Simulation summary

r2SCAN predicts that As1 Br6 Li2 Rb1 (space group No. 148) (cell parameters taken from RbLi2SbBr6) has a low-frequency dielectric constant of 14.7.